Calculated properties

PBE0-D3(BJ) predicts that the gas-phase reaction GaMe3(PMe3) → GaMe3 + PMe3 has a reactant Ga-P distance to the leaving group of 2.486 angstrom, an overall Wiberg-Mayer bond order between the leaving ligand and the rest of the complex of 0.59, a relaxed force constant of the bond that breaks of 63 N/m, a net Bader charge on the leaving group in the reactant of 0.18 e and an electronic bond dissociation energy without fragment relaxation of 111 kJ/mol.